Calculated properties

With HSE06 on r²SCAN geometries, we obtain for a Ga atom (with a share of the trapped electrons; neighbours O at 1.85, 1.91 and 1.97 Å; nearest metal Zn at 2.51 Å; 4.21 Å from the defect) at interstitial H (charge -1; as a hydroxyl; nearest metals Ga at 2.4 Å, Ga at 2.6 Å, Zn at 2.6 Å, Ga at 2.7 Å and Zn at 2.9 Å) in a-Ga-Zn-O (cation ratio Ga:Zn = 5:1) (remark: such values missed their lab check; a learned potential made the glass; metals trap two of the electrons; includes a lasting rearrangement of the glass) a ⁷¹Ga quadrupolar coupling constant C_Q of -28.7 MHz and a quadrupolar asymmetry of 0.50. Calculations on a Ga atom (bonded to 4 O; 3.46 Å from the defect) at an O vacancy (charge +2; the missing O was bonded to 2 In, 1 Ga and 1 Zn; nearest metals In at 2.3 Å, In at 2.6 Å, Zn at 2.7 Å, Ga at 2.7 Å and In at 3.4 Å) in amorphous mixed oxide of indium, gallium and zinc in the atomic proportions 2:3:1 with LAK on r²SCAN geometries (remark: such values missed their lab check; a learned potential made the glass) yield a ⁷¹Ga quadrupolar coupling constant C_Q of 12.6 MHz. With LAK on r²SCAN geometries, we obtain for a Ga atom (bonded to 5 O; to 4 O without the defect; 3.86 Å from the defect) at interstitial H (charge -1; as a hydroxyl; nearest metals Ga at 2.5 Å, Zn at 2.6 Å, Zn at 2.7 Å, Ga at 2.7 Å and Ga at 3.6 Å) in a-Ga-Zn-O (cation ratio Ga:Zn = 1:1) (remark: such values missed their lab check; a learned potential made the glass; metals trap two of the electrons; includes a lasting rearrangement of the glass) a ⁷¹Ga quadrupolar coupling constant C_Q of 18.4 MHz. With r2SCAN, we obtain for a Ga atom (with a share of the trapped electrons; neighbours O at 1.87, 1.99 and 2.07 Å; nearest metal In at 2.62 Å; 1.78 Å from the defect) at an O vacancy holding one H (charge -1; as H on metal; the missing O was bonded to 2 In and 1 Ga; nearest metals In at 1.6 Å, Ga at 1.8 Å, In at 2.5 Å, Ga at 3.1 Å and Ga at 3.3 Å) in a-In-Ga-O (cation ratio In:Ga = 1:2) (remark: such values missed their lab check; a learned potential made the glass; metals trap two of the electrons, and in HSE06 such forms are almost never as stable as charge +1) a ⁷¹Ga quadrupolar coupling constant C_Q of -39.6 MHz and a quadrupolar asymmetry of 0.15. Calculations on a Ga atom (bonded to 4 O; 2.35 Å from the defect) at interstitial H (charge -1; as a hydroxyl; nearest metals Ga at 2.3 Å, Ga at 2.4 Å, Ga at 2.6 Å, Ga at 2.7 Å and Ga at 2.8 Å) in amorphous mixed oxide of indium, gallium and zinc in the atomic proportions 1:4:1 with HSE06 on r²SCAN geometries (remark: such values missed their lab check; a learned potential made the glass; metals trap two of the electrons, and in HSE06 such forms are almost never as stable as charge +1; includes a lasting rearrangement of the glass) yield a ⁷¹Ga quadrupolar coupling constant C_Q of 22.7 MHz. Calculations on a Ga atom (bonded to 5 O; 3.43 Å from the defect) at interstitial H (charge +1; as a hydroxyl; nearest metals Zn at 2.5 Å, Zn at 2.5 Å, Zn at 2.5 Å, Zn at 2.8 Å and Zn at 2.8 Å) in a-Ga-Zn-O (cation ratio Ga:Zn = 1:2) with LAK on r²SCAN geometries (remark: such values missed their lab check; a learned potential made the glass) yield a ⁷¹Ga quadrupolar coupling constant C_Q of 16.6 MHz. Calculations on a Ga atom (bonded to 5 O at 1.92 to 2.03 Å) in a-In-Ga-O (cation ratio In:Ga = 1:5) (defect-free, melt-quenched sample 6) with LAK on r²SCAN geometries (remark: such values missed their lab check; a learned potential made the glass; the sign means little, as η is near 1) yield a ⁷¹Ga quadrupolar coupling constant C_Q of 16.7 MHz. Calculations on a Ga atom (bonded to 5 O at 1.86 to 2.30 Å) in amorphous In-Ga-Zn oxide (In:Ga:Zn = 3:2:1) (defect-free, quenched sample 3) with r²SCAN with semicore states (remark: such values missed their lab check; a learned potential made the glass) yield a ⁷¹Ga quadrupolar coupling constant C_Q of 13.1 MHz. Calculations on a Ga atom (bonded to 5 O at 1.85 to 2.15 Å) in amorphous mixed oxide of indium, gallium and zinc in the atomic proportions 1:2:1 (defect-free, melt-quenched sample 7) with LAK on r²SCAN geometries (remark: such values missed their lab check; a learned potential made the glass) yield a ⁷¹Ga quadrupolar coupling constant C_Q of -23.1 MHz. With LAK on r²SCAN geometries, we obtain for a Ga atom (bonded to 5 O; 3.71 Å from the defect) at interstitial H (charge -1; as H on metal; nearest metals In at 1.8 Å, In at 1.9 Å, In at 2.9 Å, In at 3.0 Å and Ga at 3.7 Å) in amorphous In-Ga oxide (In:Ga = 2:1) (remark: such values missed their lab check; a learned potential made the glass; usually not the lowest form at this charge) a ⁷¹Ga quadrupolar coupling constant C_Q of 24.2 MHz. Calculations on a Ga atom (bonded to 5 O; 3.46 Å from the defect) at an O vacancy holding two H (charge 0; as two H on metals; the missing O was bonded to 2 Ga and 2 Zn; nearest metals Zn at 1.7 Å, Ga at 2.0 Å, Ga at 2.2 Å, Zn at 2.4 Å and Zn at 3.5 Å) in a-Ga-Zn-O (cation ratio Ga:Zn = 2:1) with LAK on r²SCAN geometries (remark: such values missed their lab check; a learned potential made the glass) yield a ⁷¹Ga quadrupolar coupling constant C_Q of -7.9 MHz. With LAK on r²SCAN geometries, we obtain for a Ga atom (bonded to 4 O; 3.42 Å from the defect) at an O vacancy holding one H (charge +1; as H on metal; the missing O was bonded to 3 In and 1 Zn; nearest metals In at 1.8 Å, Zn at 2.0 Å, In at 2.2 Å, Ga at 3.5 Å and Zn at 3.7 Å) in amorphous mixed oxide of indium, gallium and zinc in the atomic proportions 2:1:2 (remark: such values missed their lab check; a learned potential made the glass; includes a lasting rearrangement of the glass) a ⁷¹Ga quadrupolar coupling constant C_Q of -9.0 MHz.